Calculated properties

Compound  Space group  Theory  Result
Mg3Au2Ga  Immm, No. 71  r2SCAN  principal component of the electric field gradient at the gold site -4.13 ×10²¹ V/m²; EFG asymmetry parameter η at the Au site 0.54; magnitude of the Au quadrupole coupling constant 54.7 MHz; highest Au NQR frequency 28.6 MHz
SrY2AgAu2In3  Amm2, No. 38  r2SCAN  principal component of the electric field gradient at the gold site 26.1 ×10²¹ V/m²; EFG asymmetry parameter η at the Au site 0.07; magnitude of the Au quadrupole coupling constant 345 MHz; highest Au NQR frequency 173 MHz
SrPdAuZn  R3m, No. 160  r2SCAN  principal component of the electric field gradient at the gold site 22.8 ×10²¹ V/m²; EFG asymmetry parameter η at the Au site 0.00; magnitude of the Au quadrupole coupling constant 302 MHz; highest Au NQR frequency 151 MHz
Hf2Co2Pt  P4/mbm, No. 127  r2SCAN  principal component of the electric field gradient at the platinum site 32.3 ×10²¹ V/m²; EFG asymmetry parameter η at the Pt site 0.00